Calculated properties

amorphous InGaZnO4 generated with a cooling rate of 270 K/ps, Zn atom (bonded to 4 O at 1.94 to 2.03 Å), pristine, quenched model 7 / r2SCAN with semicore states (remark: such values missed their lab check; a learned potential made the glass) / ⁶⁷Zn C_Q 28.5 MHz